{"compound": "Ga2CuHf", "space_group": "P4/mmm, #123", "system": "on the lattice of TaCuGa2", "method": "DFT (r2SCAN)", "phonon-limited resistivity at 300 K [μΩ cm]": 11.0}
{"compound": "ZnLi7", "space_group": "Fm-3m, #225", "method": "DFT (r2SCAN)", "phonon-limited resistivity at 300 K [μΩ cm]": 18.8}
{"compound": "MoTi2GeSi5", "space_group": "C2, #5", "method": "DFT-PBEsol", "phonon-limited resistivity at 300 K [μΩ cm]": 17.1}
{"compound": "Hf2Zr3MoN6", "space_group": "P-62m", "method": "DFT (r2SCAN)", "phonon-limited resistivity at 300 K [μΩ cm]": 52.4}